At the DFT (r2SCAN) level, a (101)-oriented surface of MgHf4In5 (P4/mmm, #123) (12.2 Å thick film) shows a surface energy γ of 1.4 J/m².
At the r2SCAN+D3(BJ)-ATM level, the (001) surface of Ti3V2N4 (C2/m) (18.6 Å film) shows a surface energy γ of 3.0 J/m².
According to r2SCAN+rVV10, WCo2 (Fd-3m) has a N(E) within ~0.4 eV of EF of 1.057 states/eV per atom, an electron spin polarization in an energy window around EF of -28.98 % and a maximum local spin moment of 1.880 μ_B.
At the HSE12 level, a (001)-oriented surface of Y3Fe4Ga4 (I-43m, #217) (10.9 Å thick film) (remark: doubtful: it includes the strain energy of another functional's geometry) shows a surface energy γ of 1.4 J/m².
At the DFT (LDA) level, a 2D slab of Pt3Se4Te2 (remark: doubtful) shows an electron affinity χ of 4.2 eV.
According to r2SCAN-L, Re_Ni in B2 NiAl (substituted fraction x = 1/16) (remark: doubtful: it includes the strain energy of another functional's geometry) has a substitution energy E_sub of 1.2 eV.
According to PET-OMat-S (machine-learned potential), SnSi6C7 (R3) has a polycrystalline shear modulus in the Voigt-Reuss-Hill approximation of 161.5 GPa, an E_VRH of 378.2 GPa, a single-crystal elastic constant C11 of 432.2 GPa, a single-crystal elastic constant C12 of 85.13 GPa, a single-crystal elastic constant C13 of 54.34 GPa and a single-crystal elastic constant C33 of 471.7 GPa.
According to optB86b-vdW, the (0001) surface of V4W (R-3m) (13.0 Å film) has a N(E) within ~0.2 eV of EF of 1.481 states/eV per atom.
At the MS0 level, Cd substituting for In (6-fold site) in SrIn5 (F-43m) (1 in 20) (remark: doubtful: it includes the strain energy of another functional's geometry) shows a substitution energy E_sub of 0.0 eV.
At the r2SCAN+SOC level, a (101)-oriented surface of Sc5Pd4Al (P4/mmm, #123) (9.7 Å thick film) (remark: doubtful: it includes the strain energy of another functional's geometry) shows a surface energy γ of 1.7 J/m².
At the revTPSS level, the (001) surface of NaO4I (C2/c) (5.9 Å film) shows an electron affinity χ of 5.5 eV.
According to hybrid DFT (HSE06), Va_S^{0} (site 2 of 8) in ordered Cd0.75Zn0.25S (P3m1, #156) (vs. pure elements, 48 atoms/cell) (remark: doubtful: it includes the strain energy of another functional's geometry) has a formation enthalpy of 2.8 eV.
According to DFT-PBEsol, a (110)-oriented surface of Rb2Co2NiS4 (Fmmm, #69) (4.9 Å thick film) has a work function φ of 2.7 eV.
At the PBEsol+DMFT level, Sc_Hf^{0} in Sc3HfCo4 (Pmmm, #47) (32-atom supercell) shows a largest long-lived d-shell local moment in the paramagnetic state of 0.307 μ_B and a max. d-shell μ_inst of 1.441 μ_B.
At the mBEEF level, a (110)-oriented surface of Hf2NiC (Cmcm, #63) (16.4 Å thick film) shows a N(E) within ~0.2 eV of EF of 0.524 states/eV per atom.
At the hybrid DFT (HSE06) level, MgCuSTe (Cc, #9) (remark: doubtful: it includes the strain energy of another functional's geometry) shows a heat of formation of -0.6 eV/atom.